DFT results

- Ba2La2GeS3 (Pmma): PBEsol average volume per atom 29.2 Å^3/atom
- BaHf2O7SSr3 (Cmmm, No. 65), (100) surface plane: r²SCAN E_surf 1.11 J/m2
- YGe2 (Cmcm), (111) surface: r²SCAN E_surf 0.72 J/m2
- Ta6Au5C4 (P-3m1): r²SCAN average volume per atom 14.6 Å^3/atom
- CsRh8Sb5 (P4/mmm): r²SCAN crystallographic density Dx 8.61 g/cm3, energy relative to competing phases 26 meV per atom, cohesive energy per atom 4.49 eV/atom, DOS(EF) 0.42 per eV per atom
- MoTeO6 (P-1): HSE06 calculated lowest direct bandgap 3.15 eV
- Mg4W3O14 (P-1): r²SCAN+U (remark: the magnetic order is undecided) highest magnetic moment on any atom 0.40 μB, magnetic polarization J 0.05 T, magnitude of the spin polarisation P at the Fermi energy 100 %, min(E_non-FM) − EFM 0.0 meV per magnetic atom
- NaBi4S7 (P-3m1): r²SCAN+rVV10 (remark: the magnetic order is undecided) highest magnetic moment on any atom 0.16 μB, magnetic polarization J 0.03 T, magnitude of the spin polarisation P at the Fermi energy 13 %, min(E_non-FM) − EFM 0.0 meV per magnetic atom
- Ga3AlO6 (Ia-3): r²SCAN bulk modulus K 216 GPa
- chromium platinum nitride Cr2Pt2N (P6_3/mmc, No. 194): PBEsol shear modulus of elasticity 120 GPa, Young's modulus 318 GPa
- BiS2SeY (R3m, No. 160): rev-vdW-DF2 magnetic moment 0.00 μ_B/atom
- lithium iron oxide LiFeO2 (Cmc2_1, No. 36): HSE06 magnetic moment 1.25 μ_B/atom
- C8Hf2SbTlZr7 (R3m, No. 160): r²SCAN crystallographic density Dx 8.39 g/cm3, cohesive energy per atom 7.12 eV/atom, DOS(EF) 0.279 per eV per atom
- strontium ruthenium oxide Sr2Ru2O7 (Cmc2_1, No. 36): r²SCAN, with faces that a learned potential relaxed and DFT didn't E_f (5 nm NP, from slabs relaxed by MLIP, not DFT) -1.857 eV/atom
- HNaPb8Sn18Te27 (Cm, No. 8), spin-restricted: r²SCAN formation energy -0.33 eV/atom
- Ba2Mg2Zn2B3As4N3 (P321), neutral As vacancy, As-rich: r²SCAN E_f 3.68 eV
- Cd3I3Sb (Cmc2_1, No. 36): r²SCAN+rVV10 crystallographic density Dx 5.00 g/cm3, energy relative to competing phases 38 meV per atom, cohesive energy per atom 2.04 eV/atom
- P15S2 (P-1, No. 2): r²SCAN+rVV10 formation energy -0.03 eV/atom
- cobalt tin telluride Co2Sn3Te3 (R-3, No. 148), (10-11) surface plane: the study of adsorption in HSE06 (starting from r²SCAN+rVV10's structures) H adsorption energy (HSE06) -0.19 eV
- niobium molybdenum ruthenium boride Nb2Mo7RuB10 (P1, No. 1): r²SCAN average volume per atom 10.4 Å^3/atom
- KNbO6Te (P312, No. 149): HSE06 calculated energy gap 3.78 eV
- La-Pt-Hg compound LaPt4Hg (P6_3mc, No. 186): r²SCAN average volume per atom 19.1 Å^3/atom
- Li2HgGaAlS5 (C2), (112) surface: r²SCAN E_surf 0.54 J/m2
- C38Nb18ScV18Zr (R-3, No. 148): r²SCAN magnetic moment 0.00 μ_B/atom